DFT results

[RPBE on r2SCAN geometries] V substituted at the Zr position in non-crystalline Ru50Zr50, mean over sites (remark: not checked against measurements; a learned potential made the glass; only 1 site gave a value; sites were chosen for an easy hop of the host's atom): binding energy with an adjacent zirconium vacancy, positive when binding is favorable = -0.20 eV, hopping barrier to a neighbouring vacant Zr site = 0.47 eV
[PBEsol on r2SCAN geometries] Ti substituted at the Zr position in non-crystalline ZrB2, mean over sites (remark: not checked against measurements; a learned potential made the glass; sites were chosen for an easy hop of the host's atom): binding energy with an adjacent zirconium vacancy, positive when binding is favorable = -0.11 eV, hopping barrier to a neighbouring vacant Zr site = 1.45 eV, vacancy-mechanism activation energy referenced to Zr self-diffusion, ΔEm − Eb with Eb positive for attraction = 0.16 eV